r²SCAN predicts that grain-boundary Ta in bcc W, S3 (111)[1$\bar{1}$0] symmetric tilt boundary (1 solute atom per 0.70 nm²) (remark: this method missed its lab check) has a segregation energy from a substitutional site in bulk W (negative if bound) (most stable site) of -0.22 eV.